Simulation summary

At the RPBE level, 3-atom Re nucleus on a Pt(111) substrate (unreacted adsorbed state) (remark: the same calculation in r2SCAN+rVV10 missed its lab check) shows an energy of the heaped or upright form less the flat-lying form of 1.04 eV.